First-principles data

gas-phase protolytic ligand exchange between Rh(CH<sub>2</sub>CHCH<sub>2</sub>)(CO)<sub>2</sub> and CH<sub>3</sub>C(O)OH forming Rh(CH<sub>3</sub>C(O)O)(CO)<sub>2</sub> and CH<sub>3</sub>CHCH<sub>2</sub>
functional: ωB97X-D3(BJ)
entropy of activation at 298 K with respect to the free reactants (singlet channel, 1 bar standard state): -174.2 J/(mol K)
ZPE correction to the singlet barrier height measured from the isolated reactants: -10.2 kJ/mol

gas-phase protolysis RhCp(CO)2 + CH3C(O)OH → Rh(CH3C(O)O)(CO)2 + CpH
functional: ωB97X-D3(BJ)
entropy of activation at 298 K with respect to the free reactants (singlet channel, 1 bar standard state): -176.9 J/(mol K)
ZPE correction to the singlet barrier height measured from the isolated reactants: -12.7 kJ/mol

gas-phase reaction between SiF<sub>4</sub> and SiCl<sub>3</sub> yielding SiF<sub>3</sub> and SiCl<sub>3</sub>F by abstraction
functional: ωB97X-D3(BJ)
ΔS‡(298 K, 1 bar) relative to separated reactants on the doublet surface: -149.3 J/(mol K)
zero-point energy correction to the activation enthalpy from separated reactants (doublet pathway): 0.2 kJ/mol

the gas-phase protolysis WCl5 + PH3 → W(PH2)Cl4 + HCl
functional: ωB97X-D3(BJ)
ΔS‡(298 K, 1 bar) relative to separated reactants on the doublet surface: -150.2 J/(mol K)
zero-point energy correction to the activation enthalpy from separated reactants (doublet pathway): -0.7 kJ/mol

protonolysis reaction SiH<sub>2</sub>Cl<sub>2</sub>(g) + HBr(g) → SiHBrCl<sub>2</sub>(g) + H<sub>2</sub>(g)
functional: ωB97X-D3(BJ)
entropy of activation at 298 K with respect to the free reactants (singlet channel, 1 bar standard state): -132.7 J/(mol K)
ZPE correction to the singlet barrier height measured from the isolated reactants: 2.3 kJ/mol

exchange reaction SiHCl(CH<sub>2</sub>CH<sub>3</sub>)<sub>2</sub>(g) + Zn(C<sub>2</sub>H<sub>5</sub>)<sub>2</sub>(g) → SiH(CH<sub>2</sub>CH<sub>3</sub>)<sub>3</sub>(g) + Zn(C<sub>2</sub>H<sub>5</sub>)Cl(g)
functional: ωB97X-D3(BJ)
entropy of activation at 298 K with respect to the free reactants (singlet channel, 1 bar standard state): -207.9 J/(mol K)
ZPE correction to the singlet barrier height measured from the isolated reactants: 4.1 kJ/mol

protonolysis reaction GaClF<sub>2</sub>(g) + HCl(g) → GaCl<sub>2</sub>F(g) + HF(g)
functional: ωB97X-D3(BJ)
entropy of activation at 298 K with respect to the free reactants (singlet channel, 1 bar standard state): -139.1 J/(mol K)
ZPE correction to the singlet barrier height measured from the isolated reactants: 1.4 kJ/mol

Sn(N(CH<sub>3</sub>)<sub>2</sub>)3(SiH<sub>3</sub>) + HN(CH<sub>3</sub>)<sub>2</sub> product channel of the gas-phase Sn(N(CH<sub>3</sub>)<sub>2</sub>)4 + SiH<sub>4</sub> reaction
functional: ωB97X-D3(BJ)
entropy of activation at 298 K with respect to the free reactants (singlet channel, 1 bar standard state): -126.6 J/(mol K)
ZPE correction to the singlet barrier height measured from the isolated reactants: 3.3 kJ/mol